Calculations on Y on Al's site next to a vacancy of Al in wurtzite AlN in P63mc (charge -3) with r2SCAN meta-GGA yield a net Bader charge of one nitrogen atom located 1.9 Å from the center of the defect, for the lower-valued of 2 kinds of site there of -2.31 e, a net Bader charge of one nitrogen atom located 1.9 Å from the center of the defect, for the higher-valued of 2 kinds of site there of -2.23 e, a mean Bader charge per atom for 2 Al atoms lying 2.8 Å from the defect center of 2.39 e, a mean Bader charge per atom for 2 N atoms lying 2.8 Å from the defect center of -2.29 e, a Bader partial charge q on one aluminum atom lying 2.9 Å from the defect center of 2.39 e and a Bader partial charge q on one nitrogen atom lying 2.9 Å from the defect center of -2.33 e.